scheelite LuNbO4 (space group I41/a), (001)-plane biaxial strain: +2.4% by HSE06 hybrid DFT => calculated band gap Eg 5.4 eV
Cs3O4F (space group I4/mmm), at 4 GPa by GGA-PBEsol => calculated band gap Eg 0.0 eV
UCuGe (space group P-6m2) by r2SCAN meta-GGA => calculated band gap Eg 0.0 eV
ScLiAlSn (space group Pmmm) by HSE12s => calculated band gap Eg 0.0 eV
TiMnFe4 (space group F-43m), +2.25% shear, axes [001] and [110] by AM05 => calculated band gap Eg 0.0 eV
B3N2As (space group P3m1) by GGA-PBEsol => calculated band gap Eg 0.0 eV
SrCu2SiS4 (space group I-4) by HSEsol => calculated band gap Eg 2.6 eV [lab value: SrCu2SiS4 (trigonal): band gap 3.4 eV]
TlSe-type InGaTe2, under biaxial strain of -3% in the (100) plane, other dimensions fixed by HSE06 hybrid DFT => calculated band gap Eg 0.0 eV
MoRuIrO6 (space group P3m1), -3.6% biaxial strain in the (0001) plane by HSE06 hybrid DFT (remark: doubtful) => calculated band gap Eg 0.5 eV
Mg2ZnAs2 (space group Ibam), +3% uniaxial deformation along [001] by GGA-PBEsol => calculated band gap Eg 0.0 eV
CuH (space group P63mc), -1.2% biaxial strain in the (0001) plane by GGA-PBEsol => calculated band gap Eg 0.4 eV
Hf2TiS6 (space group R-3), at 2 gigapascals by r²SCAN+rVV10 => calculated band gap Eg 0.6 eV
CsRb2ReO4 (space group I-4) by r2SCAN meta-GGA => calculated band gap Eg 2.4 eV
GeH3F2NOS (space group P-1), at 0.5 GPa by HSE06+D3 => calculated band gap Eg 7.0 eV
VRh3 (space group Pm-3m), +1.6% biaxial strain in the (111) plane by M06-SX => calculated band gap Eg 0.0 eV
CuGePSe (space group R3m), under biaxial strain of +1.5% in the (10-10) plane, other dimensions fixed by HSE06 hybrid DFT => calculated band gap Eg 0.0 eV
chalcopyrite AgGaS2 (space group I-42d), (100)-plane biaxial strain: +3.6% by r²SCAN0 => calculated band gap Eg 3.1 eV [lab value: unstrained AgGaS2 (chalcopyrite, I-42d): band gap 2.75 eV]
PdCu2Zn2 (space group R-3m), using the PdAu2Zn2 cell parameters by GGA-PBEsol => calculated band gap Eg 0.0 eV
CAuClSe (space group Cmcm), (010)-plane biaxial strain: -1% by HSE06+D3 => calculated band gap Eg 2.9 eV
CuMoFe2Pt4 (space group P4/mmm), +0.75% biaxial strain in the (001) plane by GGA-PBEsol => calculated band gap Eg 0.0 eV
trigonal K3ErV2O8 by mBEEF => calculated band gap Eg 2.6 eV
stannite Ag2CoSnS4 by HSE06 hybrid DFT => calculated band gap Eg 1.3 eV
spinel CdIn2O4 (space group Fd-3m), at 12 gigapascals by HSE06 hybrid DFT => calculated band gap Eg 2.9 eV
CBrN (space group I4mm) by revM06 => calculated band gap Eg 7.9 eV